Computed values

ZnSbS (Pmn2₁) | r2SCAN | ΔEf: -0.33 eV atom⁻¹
CdHg₂Se₃ (cadmium mercury selenide) (P3m1) | LDA | ΔEf: -0.30 eV atom⁻¹
Cd₂Hg₂SeTe₃ (P3m1) | r2SCAN | ΔEf: -0.38 eV atom⁻¹
Ir₃Ni₃Ge₂Si (P6̄2m) | LDA (remark: doubtful: it includes the strain energy of another functional's geometry) | ΔEf: -0.32 eV atom⁻¹
chalcopyrite AgAlSe2 (I-42d) | HSE06 (remark: doubtful: it includes the strain energy of another functional's geometry) | ΔEf: -0.78 eV atom⁻¹
BeTe (beryllium telluride) (P4₂/mnm) | r2SCAN | ΔEf: -0.40 eV atom⁻¹
MoW₅Ru₂C₂N₂ (C2) | PBEsol | ΔEf: -0.05 eV atom⁻¹
SrCa₂O₃ (strontium calcium oxide) (Immm) | MACE-MPA-0+D3(BJ) (machine-learned potential) | ΔEf: -2.96 eV atom⁻¹